DFT results

BiZn6IO12 (space group R-3) was studied in r2SCAN+rVV10, where its theoretical E$_{g}$ equals 1.19 eV.
Within r2SCAN, CFe$_{3}$Zn (space group R$\bar{3}$m, no. 166) is found to have a largest local moment of 2.42 μ_B, a magnetisation μ$_{0M}$ of 0.00 T, an absolute value of the spin polarization at E$_{F}$ of 0.00 % and an energy gain of the FM state over the most stable alternative spin configuration of -96 meV per magnetic atom.
Cu$_{2}$Pt$_{6}$Zn (space group P$\bar{3}$1m, no. 162) was studied in r2SCAN, where its magnetic moment per atom equals 0.00 Bohr magnetons per atom.
Within r2SCAN, Al$_{15}$Cu$_{4}$Li$_{13}$MgS$_{25}$Se$_{7}$ (space group P1, no. 1) is found to have a theoretical E$_{g}$ of 3.14 eV.
Within r2SCAN, AgIr$_{5}$La$_{12}$O$_{36}$ (space group P$\bar{1}$, no. 2) is found to have a magnetic moment per atom of 0.00 Bohr magnetons per atom.
Within r2SCAN, Ta2WO8 (space group Cmm2) is found to have a formation energy of -2.81 eV/atom.
Within RPBE, the Ge$_{6}$Ir$_{2}$Ni (101) surface (space group Immm, no. 71) (remark: on (101), next to Ge and Ni) is found to have a RPBE dissociative adsorption energy of H$_{2}$ (adjacent fragments) of 0.51 eV.
Within r2SCAN, Al$_{2}$Ti (space group Cmmm, no. 65) is found to have a bulk modulus B$_{0}$ of 118 GPa.
Within HSE06, Pd6AsS (space group P21/m) is found to have a theoretical E$_{g}$ of 0.00 eV.
the Ag$_{7}$Au$_{2}$ (0001) surface (space group P$\bar{3}$1m, no. 162) was studied in the study of adsorption in HSE06+D4 (starting from r2SCAN's structures), where its E$_{ads}$ of OH (HSE06+D4) equals 0.47 eV, its E$_{ads}$(O) from HSE06+D4 equals 2.56 eV and its E$_{ads}$(O) − E$_{ads}$(OH) (HSE06+D4) equals 2.09 eV.
Within r2SCAN+rVV10, K$_{12}$OTe$_{11}$Zn$_{6}$ (space group Cm, no. 8) is found to have a G of 8 GPa and an elastic modulus (E) of 22 GPa.
the Ba$_{4}$Na$_{2}$O$_{5}$ (0001) surface (space group R$\bar{3}$m, no. 166) was studied in r2SCAN+rVV10, where its ionisation potential from a semi-local functional equals 2.67 eV and its CBM depth below vacuum (semi-local functional) equals -0.54 eV.
BiSbTe$_{3}$ (space group P2/m, no. 10) was studied in r2SCAN+rVV10, where its ρ equals 6.97 g/cc, its energy above the lowest-energy combination of other phases equals 0 meV/atom and its crystal binding energy relative to isolated atoms equals 2.77 eV/atom.
AlCu$_{3}$Lu$_{3}$Si$_{2}$ (space group Cmc2$_{1}$, no. 36) was studied in r2SCAN, where its magnetic moment per atom equals 0.00 Bohr magnetons per atom.
Within r2SCAN, AcGe$_{2}$Ru$_{2}$ (space group I4/mmm, no. 139) is found to have a bulk modulus B$_{0}$ of 111 GPa.
AlNb$_{3}$O$_{6}$ (space group P6$_{3}$22, no. 182) was studied in r2SCAN, where its theoretical E$_{g}$ equals 1.53 eV.
Within r2SCAN+rVV10, BaHNaO (space group F$\bar{4}$3m, no. 216) is found to have a ρ of 4.01 g/cc, an energy above the lowest-energy combination of other phases of 133 meV/atom and a crystal binding energy relative to isolated atoms of 3.57 eV/atom.
Within r2SCAN+rVV10, the CuPt-type As$_{2}$GaIn (01$\bar{1}$5) surface (remark: may be polar) is found to have a specific surface energy of 0.93 J/m^2.
Sc(TeO3)(OH) (space group P21/m) was studied in vdW-DF-cx, where its formation energy equals -1.99 eV/atom.
I$_{2}$Si$_{2}$Te$_{3}$ (space group P$\bar{4}$, no. 81) was studied in G₀W₀@r2SCAN (with r2SCAN's spin-orbit coupling added), where its theoretical direct bandgap E$_{g}$,dir (G0W0 with SOC) equals 2.60 eV and its theoretical energy difference between the lowest direct and fundamental quasiparticle gaps (G₀W₀ including spin–orbit coupling) equals 0.05 eV.
Within r2SCAN+rVV10, B$_{6}$O$_{17}$Si$_{4}$ (space group C2, no. 5) is found to have a magnetic moment per atom of 0.00 Bohr magnetons per atom.
Within r2SCAN, palladium(II) fluoride (space group I4/m, no. 87) is found to have a G of 8 GPa and an elastic modulus (E) of 22 GPa.
Cs2TeS2 (space group Cmc21) was studied in r2SCAN+rVV10, where its bulk modulus B$_{0}$ equals 17 GPa.
Within r2SCAN+rVV10, La5AuTe4 (space group I4/m) is found to have a formation energy of -1.64 eV/atom.